Calculations on the (331) face of SnPd$_{6}$Y (space group Fm$\bar{3}$m) with r²SCAN yield a specific surface energy of 1.52 J/m².